Computed values

Task: estimate the HSE06 result for the Hf vacancy in monoclinic HfO₂ (total magnetic moment 0 μB for q = -2 and 1 μB for q = -3, metastable configuration at q = -3) (remark: one charge is never the lowest (negative U); one vibration describes it poorly; from an extrapolated curve; such values missed their lab check).
Answer: dimensionless Huang–Rhys coupling constant S for the defect relaxing in charge state -2 from its charge -3 geometry 41